First-principles data

GGA-PBE gives Ba$_2$La$_4$Rh$_{11}$ in P-3m1 a density of 9.15 g/cm^3, an energy relative to competing phases of 28 meV per atom, a cohesion energy of 5.41 eV atom⁻¹ and a density of states at the Fermi energy of 0.65 per eV per atom.
r²SCAN+rVV10 gives K$_3$Al$_2$As$_3$ in F-43m a net magnetization of 0.12 μ_B/atom.